First-principles data

Q: What does PBEsol give for a stack of monoclinic ZrO2(010) between TiN(001) electrodes (interface no. 2) (remark: one small model of the interface; the same calculation in HSE06 failed its lab check)?
A: The electron Schottky barrier height at the metal/oxide interface is 0.28 eV.

Task: estimate the rev-vdW-DF2 result for the Ag_Nb defect 0.7 Å beneath the Si-terminated (10-12) surface of NbSi2 (remark: a host atom moved far off its site).
Answer: height h of Ag above the top atoms of the bare surface -0.70 Å, off-centre displacement of the silver atom 0.09 Å, nearest-neighbor Ag–Si distance 2.59 Å, atoms-in-molecules (AIM) charge of silver -0.24 e and max. host atom displacement 1.41 Å

Q: What does r2SCAN give for boron at the coincidence-lattice interface of molybdenum (110) with the (0001) face of β-phase Si3N4 (substitutional on Mo (1.2 Å from the interface plane, one solute per 1.05 nm²), 15:2 commensurate cells, misorientation 19.5°, Si3N4 strains 3.6% and 1.5%) (remark: not checked against measurements; an idealized interface, with no sites tried inside the Si3N4)?
A: The solute segregation energy, referenced to an interstitial site in bulk Mo (negative values favour segregation) is -1.48 eV.

Task: estimate the ωB97M-V//r2SCAN+rVV10 result for SiMe3Cl adsorbed on fluorinated monoclinic HfO2(001), with 7.6 bridging F per nm² (not dissociated, surface concentration 0.95E14 cm-2) (remark: not checked against measurements; one of several forms of this termination; the surface is metastable, as it has a lower form; at best metastable, as a reacted form is lower in r2SCAN+rVV10).
Answer: adsorption energy (negative if bound) -0.88 eV

Task: estimate the r2SCAN+rVV10//rev-vdW-DF2 result for the decomposition of chemisorbed or physisorbed CCN to surface-bound C2 and N on Al/Rh-terminated RhAl(110) (remark: the same calculation in rev-vdW-DF2 missed its lab check).
Answer: transition-state energy relative to the adsorbed reactant 2.02 eV

Q: What does r2SCAN+rVV10 give for scandium-doped wurtzite GaN (8.33% of cation sites) ((0001) epitaxial film, biaxial strain of +1%, alloy modelled by one Ga44Sc4N48 SQS, spatially uniform P reversal passing through hexagonal BN-like layers)?
A: The V/N_cation at the transition state is 22.30 Å3, the c/a ratio at the transition state is 1.517 and the calculated band gap Eg (at the transition state) is 2.28 eV.

Q: What does scalar-relativistic PBE0 give for the Sr–Te pair (neutral atoms, isolated) (lowest-lying state found, measured from the free-atom dissociation limit) (remark: not checked against measurements)?
A: The interatomic potential energy U(r) at r = 0.7 Å is 995.1 eV, the interatomic potential energy U(r) at r = 0.8 Å is 602.1 eV, the interatomic potential energy U(r) at r = 0.9 Å is 379.2 eV, the interatomic potential energy U(r) at r = 1 Å is 249.8 eV, the interatomic potential energy U(r) at r = 1.1 Å is 170.0 eV and the interatomic potential energy U(r) at r = 1.2 Å is 117.7 eV.

Q: What does optB88-vdW//rev-vdW-DF2 give for the cyclo[CCHCH(O)CH2CH2CH] surface species on tungsten (110) (remark: the same calculation in rev-vdW-DF2 missed its lab check)?
A: The formation energy referenced to gas-phase H2O, CH4 and H2 is 3.59 eV.

Task: estimate the r2SCAN+rVV10 result for Sr-Sn co-doped wurtzite GaN with 25% Sr and 25% Sn on the cation sites (cell and ions relaxed to zero stress, single Ga24Sr12Sn12N48 SQS cell) (remark: not checked against measurements).
Answer: a-axis lattice constant 3.466 Å and c-axis length 5.503 Å

Task: estimate the ωB97X-D3(BJ) result for the gas-phase reaction Si(CH3)2(N(CH3)2)2 + cyclo[OSiH2OSiH2OSiH2] → Si(CH3)2(N(CH3)2)(OSiH2OSiH2OSiH2N(CH3)2) (second reactant: a molecular model of a siloxane ring of three Si; surface modeled: silica).
Answer: r(Si–N) of the reacting bond in the first reactant 1.73 Å, MBO of the reacting Si–N bond in reactant 1 1.09, q(Si) (Hirshfeld, reactant 1) 0.43 e, Si–O interatomic distance for the bond undergoing reaction in the second reactant 1.64 Å, Mayer bond order of the second reactant's reacting silicon–oxygen bond 1.11 and Hirshfeld charge of the reacting Si atom in the second reactant 0.51 e

Q: What does ωB97M-V/SMD//B3LYP-D4 give for Al-O bond breaking by F⁻(aq) in Al2O3 modeled as an AlF2(H2O)-OAl(OH)2(H2O) cluster (1 M etchant, 3 more waters treated explicitly, bond from the metal to the incoming group forms first) (remark: this method missed its lab check; includes the metal's uptake of water; the metal may hold too few waters; forms with a further bridge, which can be much lower, were left out)?
A: The ΔEel(separated reactants → reactant complex) is -81.8 kJ mol⁻¹, the electronic energy ΔE of transition state 1 (hydrogen transfer and Al–F bond formation) referenced to the free reactants is -64.7 kJ mol⁻¹, the electronic energy of the intermediate (bond intact, new non-water ligand on the metal) relative to separated reactants is -142.4 kJ mol⁻¹, the electronic energy of the second transition state (Al–O bond breaking) with respect to the isolated reactants is -105.8 kJ mol⁻¹ and the relative electronic energy of the product complex (separated reactants set to zero) is -116.7 kJ mol⁻¹.

Task: estimate the r2SCAN-D4//ωB97X-D3(BJ) result for the gas-phase dissociative electron attachment e⁻ + Zr(SMe)4 → Zr(SMe)3 + SMe⁻ (remark: not checked against measurements).
Answer: 0 K thermochemical threshold energy 1.87 eV

Task: estimate the LAK on r2SCAN geometries result for an In atom (bonded to 6 O; 2.32 Å from the defect) at interstitial H (charge -1; as a hydroxyl; nearest metals In at 2.3 Å, Ga at 2.5 Å, In at 2.5 Å, Ga at 2.8 Å and Zn at 3.0 Å) in InGaZnO4 (amorphous, quench rate = 3 K/ps) (remark: such values missed their lab check, which had only other elements; a learned potential made the glass; metals trap two of the electrons, and in HSE06 such forms are almost never as stable as charge +1).
Answer: indium-115 quadrupolar coupling C_Q -159 MHz

Task: estimate the r2SCAN+rVV10 result for the reaction Si-N + NH3 → Si-NH2 + H-N of one molecule with one Si-N bond in amorphous phase of Si2N2O (at a typical 1.75 Å bond making Si–N–Si angles of 90° and 151°, target Si bonded to 4 N, leaving N to 3 Si) (remark: not checked against measurements; a learned potential made the glass; other bonds change too).
Answer: energy of the pre-reaction complex relative to the gas-phase molecule and the bare glass 0.50 eV

Task: estimate the HSE06 on r2SCAN geometries result for an H atom (neighbours Ga at 1.78 Å (which has 4 O), In at 2.03 Å (5 O); nearest O at 2.40 and 2.59 Å) at interstitial H (charge -1; as H on metal; nearest metals Ga at 1.8 Å, In at 2.0 Å, Zn at 2.5 Å, In at 3.1 Å and Ga at 3.2 Å) in amorphous 2:1:1 indium-gallium-zinc oxide (remark: such values missed their lab check, which had only other elements; a learned potential made the glass; usually not the lowest form at this charge).
Answer: ²H C_Q 0.034 MHz and EFG asymmetry parameter η 0.69

Task: estimate the PBEsol result for the band of the O-H stretch of weakly hydrogen-bonded OH bonded to Si (one mode per cell) at the reacting site before the step O-H* + HfCl4 → O-HfCl3* + HCl on amorphous SiO2 with 4.1 OH per nm² (1.5 nm² cell) (remark: one small patch, and a learned potential made the glass).
Answer: ⟨d⟩ of the stretching bonds 0.979 Å